With r2SCAN, we obtain for a Ga atom (bonded to 4 O; 3.74 Å from the defect) at an O vacancy holding two H (charge 0; as two H on metals; the missing O was bonded to 2 In and 2 Ga; nearest metals Ga at 1.8 Å, In at 2.1 Å, Ga at 2.4 Å, In at 2.5 Å and In at 3.6 Å) in amorphous InGaZnO4 (cooled at 270 K/ps) (remark: not checked against measurements; a learned potential made the glass; with the core hole its sign may differ) an initial-state ΔBE(Ga 1s) vs. the Ga mean in the defect-free film of 0.10 eV and a defect-induced initial-state shift in the Ga 1s binding energy of the same atom of -0.20 eV.